Calculated properties

## orthorhombic CuPSe [Pnma, #62], Zn_Cu, 1 of 8 replaced
hybrid DFT (HSE06) results
substitution energy: -0.30 eV

## rhombohedral Ga2Al2N3P [R3m, #160]
v2-sregTM results
density of states within about 0.4 eV of the Fermi level: 0.096 states/eV per atom